First-principles data

DFT-PBEsol run on Cs3CuF6 (P-1), neutral F vacancy (site 3 of 3), 30-atom cell finished: total spin moment ms of the cell = 5 Bohr magnetons, largest atomic spin magnetic moment = 1.090 Bohr magnetons
DFT-r2SCAN run on cadmium indium oxide (CdIn₂O₄) (I4₁/amd, #141), Nb_In, 1 out of 8 (remark: doubtful: the moment doesn't fit the electron count, so bands are partly filled on this k-mesh) finished: total spin moment ms of the cell = 1.18 Bohr magnetons, largest atomic spin magnetic moment = 0.576 Bohr magnetons
DFT (LDA) run on cassiterite (tin(IV) oxide), Na_Sn, Na doping level: 25% (remark: doubtful) finished: total spin moment ms of the cell = 0.000 Bohr magnetons, largest atomic spin magnetic moment = 0.000 Bohr magnetons
DFT-r2SCAN run on B1 Cl2 Cs1 O3 Zn2 (R32, #155), neutral Bᵢ, cell size N_atoms = 36 finished: total spin moment ms of the cell = 1 Bohr magnetons, largest atomic spin magnetic moment = 0.105 Bohr magnetons
DFT-HSE06 run on ordered Sr₀.₇₅Ca₀.₂₅O (Pm3̄m, #221), F_O (next to 6 Sr), 1 out of 16 (remark: doubtful) finished: total spin moment ms of the cell = 0.000 Bohr magnetons, largest atomic spin magnetic moment = 0.000 Bohr magnetons
rev-vdW-DF2 run on cinnabar-type mercury(II) selenide, Nb_Hg, 1 out of 12 (remark: doubtful) finished: total spin moment ms of the cell = 0.448 Bohr magnetons, largest atomic spin magnetic moment = 0.253 Bohr magnetons
SOGGA run on Al1 Cu1 Te4 Zn2 (I4̄2m, #121), Sn_Al, 1 out of 5 (remark: doubtful: the k-mesh, or the interpolation on it, may be too coarse) finished: total spin moment ms of the cell = 0.245 Bohr magnetons, largest atomic spin magnetic moment = 0.035 Bohr magnetons
r2SCAN+rVV10 run on Ca1 Mg2 Mn1 Se4 (Fmmm, #69), P_Se (next to 1 Ca, 4 Mg and 1 Mn), 1 out of 16 finished: total spin moment ms of the cell = 1 Bohr magnetons, largest atomic spin magnetic moment = 4.457 Bohr magnetons
MGGAC run on In2GaAl3P6 (P3m1), neutral Al vacancy (site 2 of 3), 36-atom cell (remark: doubtful: the moment doesn't fit the electron count, so bands are partly filled on this k-mesh) finished: total spin moment ms of the cell = 2.697 Bohr magnetons, largest atomic spin magnetic moment = 0.335 Bohr magnetons
r2SCAN+SOC run on H6 Li4 Os1 (R3̄c, #167), Co_Os, 1 out of 4 finished: total spin moment ms of the cell = 0.996 Bohr magnetons, largest atomic spin magnetic moment = 0.660 Bohr magnetons, maximum absolute local orbital moment = 0.009 Bohr magnetons
DFT-r2SCAN run on Br6 Sr1 Th1, S_Br (next to 2 Th) in a sheet, 1 out of 24 finished: total spin moment ms of the cell = 1 Bohr magnetons, largest atomic spin magnetic moment = 0.691 Bohr magnetons
AK13 run on Ca1 Cu2 F8 Sr1 (I4̄, #82), neutral Liᵢ, cell size N_atoms = 24 finished: total spin moment ms of the cell = 3 Bohr magnetons, largest atomic spin magnetic moment = 0.661 Bohr magnetons